Computed values

TiN/HfO<sub>2</sub> (2.9 nm)/SiO<sub>2</sub> (0.4 nm) with 1 Al and 1 Y in the cap plane and 1 Pd and 1 Ru in the contact plane was studied in PBEsol interface line-up with HSE06 oxide band edges, where its effective work function equals 4.56 eV.